Relaxed structures from a DFT study of the aqueous cleavage of the Hf-N bond of HfF3-NH2 (a cluster model of the oxidised surface of a nitride of Hf) by water; 3 further explicit waters, hydrolysis

They can include metastable forms and fragments. Learned potentials proposed many of the starting structures.

The reactants' complex (3 F, 10 H, 1 Hf, 1 N and 4 O atoms, singlet), relaxed in B3LYP-D4 in a continuum of water:
19
pbc="F F F"
F 2.58 -1.258 1.768
Hf 0.661 -0.998 1.283
F 0.815 1.019 1.086
F 0.331 -2.921 0.834
N -1.476 -0.639 0.319
O 0.093 0.734 -2.521
O 1.334 -0.905 -0.89
O -0.6 2.557 -0.622
O -0.149 -0.999 3.058
H -1.92 0.214 0.671
H -1.446 -0.548 -0.701
H -2.119 -1.408 0.524
H 1.477 -1.744 -1.355
H 0.667 1.13 -3.195
H 0.893 -0.279 -1.548
H -0.173 1.482 -1.927
H -0.212 3.441 -0.71
H -0.687 -0.985 3.855
H -0.069 2.108 0.072

The products' complex (3 F, 10 H, 1 Hf, 1 N and 4 O atoms, singlet), relaxed in B3LYP-D4 in a continuum of water:
19
pbc="F F F"
F 1.317 0.206 2.892
Hf -0.254 -0.376 1.776
F -1.491 0.696 2.973
F -1.714 -0.419 0.347
N 0.845 -0.402 -2.202
O 0.178 1.706 0.749
O 1.02 -1.221 0.36
O -0.705 -2.09 2.73
O -1.27 1.429 -1.532
H 0.957 -0.761 -1.199
H -0.262 1.827 -0.129
H 0.101 0.321 -2.208
H 1.112 1.933 0.62
H 1.725 0.007 -2.532
H 1.926 -1.48 0.584
H -1.732 0.758 -0.983
H -0.381 -2.968 2.484
H -1.954 2.007 -1.903
H 0.58 -1.171 -2.826
